Simulation summary

formula & symmetry & case & functional & position of filled surface states above the valence band edge [eV] & direction-averaged surface stress (tensile positive) [N/m] \\
\hline
SrCu2O4 & I41/a & (110) surface, ending in half a plane of Cu over O & r²SCAN & 0.69 & 0.8 \\